Calculated properties

Formula  Space group  Case  Theory  Remark  Result
KNa2Ag3P2  R-3m  neutral K vacancy, 32-atom cell, from the pure elements  HSE  doubtful: it includes the strain energy of another functional's geometry  formation energy E_f 2.1 eV
Nb2MoCN2  No. 156  Sb-for-Nb substitution (SbNb) (next to 3 C and 3 N), 1 in 8  r2SCAN+rVV10+SOC  -  substitutional energy 5.3 eV
Ti3Pd4  R-3  neutral Pd vacancy (8-fold site), 28-atom cell  r2SCAN+SOC  -  density of states within about 0.4 eV of the Fermi energy 0.954 states/eV per atom
NbMo2N3  No. 182  -  HSE12  -  calculated band gap Eg 0.0 eV
CdZnSe2  No. 160  (11-20) surface plane, 6.2 Å film  HSE  -  CBM depth below vacuum 3.7 eV
YAu2  I4/mmm  In substituting for Au, 1 in 18  mBEEF  -  density of states within about 0.4 eV of the Fermi energy 0.334 states/eV per atom
WMoRu5Ir  Amm2  -  HSE  -  calculated band gap Eg 0.0 eV
α-TiCr2  -  Na-for-Cr substitution (NaCr), 1 in 16  r²SCAN  -  substitutional energy 5.3 eV